formula; system; theory; remark; doublet-state electronic energy with respect to the quartet state [eV]
gaseous WF2Cl; name: chlorodifluorotungsten; B2GP-PLYP-D3(BJ)//ωB97X-D3(BJ); the doublet is spin-contaminated, so the true gap may differ much; 0.24